Computed values

formula, space group, case, theory, first-shell Ag bond distance (max.) [Å], relative volume change [%]
Sr2Ag, No. 58, 2 GPa, DFT-r2SCAN, 3.118, -8.811